DFT results

Within DFT (r2SCAN), SrLaGe in Pnma is found to have a shortest La–Ge distance of 3.15 Å and a shortest Sr–Ge distance of 3.39 Å.
Fe2Co2Ge in R-3m was studied in DFT (r2SCAN), where its shortest Fe–Co distance equals 2.44 Å and its shortest Co–Ge distance equals 2.46 Å.
Within DFT (r2SCAN), Rb3AsO3S in P21/m is found to have a shortest As–O distance of 1.69 Å, a shortest As–S distance of 2.20 Å and a shortest Rb–O distance of 2.71 Å.
Within r2SCAN+rVV10, PuOCl in R-3m is found to have a shortest Pu–O distance of 2.34 Å and a shortest Pu–Cl distance of 2.86 Å.
Sr8RhSi2O14 in C2 was studied in DFT (r2SCAN), where its shortest Si–O distance equals 1.63 Å, its shortest Rh–O distance equals 1.98 Å and its shortest Sr–O distance equals 2.39 Å.
Rb3MgCd2F9 in P-3m1 was studied in DFT (r2SCAN), where its shortest Mg–F distance equals 2.00 Å, its shortest Cd–F distance equals 2.21 Å and its shortest Rb–F distance equals 3.01 Å.
Cs2PaBr5Cl in I4mm was studied in r2SCAN+rVV10, where its shortest Pa–Cl distance equals 2.63 Å, its shortest Pa–Br distance equals 2.79 Å and its shortest Cs–Br distance equals 3.87 Å.
Na4CdTeO6 in C2 was studied in DFT (r2SCAN), where its shortest Te–O distance equals 1.95 Å, its shortest Cd–O distance equals 2.30 Å and its shortest Na–O distance equals 2.31 Å.
MgNi3Zn2 in P4/mmm was studied in DFT (r2SCAN), where its shortest Ni–Zn distance equals 2.45 Å and its shortest Mg–Ni distance equals 2.65 Å.
BaMg2In4Al in R-3m was studied in DFT (r2SCAN), where its shortest In–Al distance equals 2.82 Å, its shortest Mg–In distance equals 3.02 Å and its shortest Ba–In distance equals 3.61 Å.
Ca3Ga2Bi4 in C2/c was studied in r2SCAN+rVV10, where its shortest Ga–Bi distance equals 2.71 Å and its shortest Ca–Bi distance equals 3.12 Å.
Within DFT (r2SCAN), AgGa8Al5 in I-4 is found to have a shortest Ga–Al distance of 2.58 Å, a shortest Ga–Ga distance of 2.62 Å and a shortest Ag–Ga distance of 2.72 Å.
LaMgPtZn2 in Imm2 was studied in DFT (r2SCAN), where its shortest Pt–Zn distance equals 2.59 Å, its shortest Zn–Zn distance equals 2.66 Å, its shortest Mg–Pt distance equals 2.69 Å and its shortest La–Pt distance equals 3.12 Å.
Within DFT (r2SCAN), Ba6Rh2PdAu in R3 is found to have a shortest Ba–Rh distance of 3.01 Å, a shortest Ba–Pd distance of 3.18 Å and a shortest Ba–Au distance of 3.28 Å.
Pd2PtSn in F-43m was studied in DFT (r2SCAN), where its shortest Pd–Pd distance equals 2.76 Å, its shortest Pd–Pt distance equals 2.76 Å and its shortest Pd–Sn distance equals 2.76 Å.
Within DFT (r2SCAN), K3NaZn2F9 in P-3m1 is found to have a shortest Zn–F distance of 1.93 Å, a shortest Na–F distance of 2.19 Å and a shortest K–F distance of 2.83 Å.
Sr3US7 in Imm2 was studied in r2SCAN+rVV10, where its shortest S–S distance equals 2.09 Å, its shortest U–S distance equals 2.72 Å and its shortest Sr–S distance equals 3.02 Å.
TiVB4 in P6/mmm was studied in DFT (r2SCAN), where its shortest B–B distance equals 1.73 Å, its shortest V–B distance equals 2.30 Å and its shortest Ti–B distance equals 2.36 Å.
BaAg4Cu3F12 in Im-3 was studied in DFT (r2SCAN), where its shortest Cu–F distance equals 1.89 Å, its shortest Ag–F distance equals 2.37 Å and its shortest Ba–F distance equals 3.06 Å.
Within DFT (r2SCAN), La3CuO6 in P2/m is found to have a shortest Cu–O distance of 1.85 Å and a shortest La–O distance of 2.32 Å.
Within DFT (r2SCAN), Ba2AgAuZn in P21/m is found to have a shortest Ag–Zn distance of 2.68 Å, a shortest Au–Zn distance of 2.70 Å and a shortest Ba–Au distance of 3.33 Å.
La12Ru2Pt5 in C2/m was studied in DFT (r2SCAN), where its shortest La–Ru distance equals 2.73 Å and its shortest La–Pt distance equals 2.86 Å.
Within r2SCAN+rVV10, LaICl2 in P21/m is found to have a shortest La–Cl distance of 2.94 Å and a shortest La–I distance of 3.32 Å.
Within r2SCAN+U, RbNaNpCl5 in C2/c is found to have a shortest Na–Cl distance of 2.65 Å, a shortest Np–Cl distance of 2.74 Å and a shortest Rb–Cl distance of 3.29 Å.
RbPdPS4 in I4/mcm was studied in r2SCAN+rVV10, where its shortest P–S distance equals 2.05 Å, its shortest Pd–S distance equals 2.33 Å and its shortest Rb–S distance equals 3.41 Å.
LaNb2Ga2 in I4/mmm was studied in DFT (r2SCAN), where its shortest Ga–Ga distance equals 2.61 Å, its shortest Nb–Ga distance equals 2.76 Å and its shortest La–Ga distance equals 3.17 Å.
SnV4Se8 in C2/m was studied in DFT (r2SCAN), where its shortest V–Se distance equals 2.43 Å and its shortest Sn–Se distance equals 2.83 Å.
Nb2Co2Ni in Immm was studied in DFT (r2SCAN), where its shortest Co–Co distance equals 2.20 Å, its shortest Co–Ni distance equals 2.37 Å and its shortest Nb–Co distance equals 2.47 Å.
CaFe(SO4)2 in C2/m was studied in r2SCAN+U, where its shortest S–O distance equals 1.46 Å, its shortest Fe–O distance equals 2.09 Å and its shortest Ca–O distance equals 2.48 Å.
Ti3NiPd3As4 in Pm was studied in DFT (r2SCAN), where its shortest Ni–As distance equals 2.34 Å, its shortest Pd–As distance equals 2.41 Å and its shortest Ti–As distance equals 2.52 Å.
ReH7C2O5 in P-1 was studied in r2SCAN+rVV10, where its shortest H–O distance equals 0.98 Å, its shortest H–C distance equals 1.09 Å, its shortest C–O distance equals 1.44 Å and its shortest Re–O distance equals 1.71 Å.
Na2U3S8 in C2/m was studied in r2SCAN+rVV10, where its shortest U–S distance equals 2.59 Å and its shortest Na–S distance equals 2.87 Å.